DFT results

Crystal & Space group & System & Method & Remark & Result \\
\hline
CaLaGaSi & Amm2 & - & DFT (PBEsol) & - & compression modulus 57 GPa \\
Ga₂Al₂PSb₃ & Amm2, no. 38 & - & hybrid DFT (HSE06) & - & computed direct gap Eg,dir 0.288 eV \\
NbCoNiAl intermetallic & F4̄3m, no. 216 & under 3 GPa pressure & DFT (PBEsol) & - & atomic volume 12.7 Å³/atom \\
In₄BAs₃Sb₂ & Cm, no. 8 & - & r2SCAN+rVV10 & - & atomic volume 27.0 Å³/atom \\
K₂TlVSe₄ (potassium thallium vanadium selenide) & I4̄2m, no. 121 & under 1 GPa pressure & DFT (r2SCAN) & - & lowest zone-center optical phonon frequency (negative if imaginary) 43.17 cm^-1; ε∞ (isotropic average) 6.138; polarization-averaged long-wavelength refractive index 2.478 \\
Ti₂HfN₃ (titanium hafnium nitride) & Immm, no. 71 & - & hybrid DFT (HSE06) & - & electronic density of states near the Fermi level (within about 0.2 eV) 0.315 states/eV per atom; Hill shear modulus 181.2 GPa; Young's modulus E in the Hill approximation 449.7 GPa; Poisson's ratio (Voigt–Reuss–Hill average) 0.241; longitudinal sound velocity vl (polycrystalline) 7.849 km s⁻¹; polycrystalline shear wave velocity 4.586 km s⁻¹ \\
LaScIn₂N₄ (lanthanum scandium indium nitride) & C2/m, no. 12 & - & DFT (r2SCAN) & - & calculated density 6.996 g cm⁻³; average distance from each atom to its closest neighbor 2.302 Å; length of lattice vector a 10.82 Å; unit-cell edge length b 3.369 Å; cell parameter along the c axis 6.176 Å; cell angle beta (conventional cell) 98.34 deg \\
RbSc₂Cl₇ (rubidium scandium chloride) & Cmmm, no. 65 & under biaxial strain of -3% in the (001) plane & DD-PBE0 & - & computed energy gap 4.89 eV \\
RuCoPbO₆ (ruthenium cobalt lead oxide) & P312, no. 149 & under 8 GPa pressure & DFT (r2SCAN) & - & electronic density of states near the Fermi level (within about 0.2 eV) 0.295 states/eV per atom; spin polarization P close to the Fermi level -17.52 %; largest single-site spin moment (m_max) 1.565 μ_B \\
Pb₄MgS₅ (lead magnesium sulfide) & R3̄m, no. 166 & - & hybrid DFT (HSE06) & - & computed direct gap Eg,dir 1.060 eV \\
Li₆BiSb (lithium bismuth antimonide) & P4/mmm, no. 123 & - & LDA (VWN) & doubtful: it includes the strain energy of another functional's geometry & excess enthalpy over a mechanical mixture of Fm3̄m Li₃Sb and Fm3̄m Li₃Bi 1.011 meV atom⁻¹ \\
LuHOSe & P2₁/m, no. 11 & - & DFT (r2SCAN) & without LO-TO splitting & highest phonon wavenumber at q = 0 (without LO–TO splitting) 3623 cm^-1 \\
Ba₂CaAl₂As₄ (barium calcium aluminum arsenide) & C2/m, no. 12 & - & DFT (PBEsol) & - & heat of formation -0.97 eV atom⁻¹ \\
Ga₄AsPSb₂ & I4̄, no. 82 & +0.5% [100] uniaxial strain & B3LYP & - & computed direct gap Eg,dir 0.945 eV; strain energy 0.159 meV atom⁻¹; applied uniaxial stress (σ > 0 for tension) 0.386 GPa \\
GaAl₂As₃ (gallium aluminum arsenide) & I4̄m2, no. 119 & under 3 GPa pressure & GW (G0W0 from r2SCAN) & - & computed direct gap Eg,dir 2.318 eV \\
Ti₃Mo₂Ge₃C₈ & P3m1, no. 156 & - & DFT (r2SCAN) & without LO-TO splitting & highest phonon wavenumber at q = 0 (without LO–TO splitting) 716 cm^-1 \\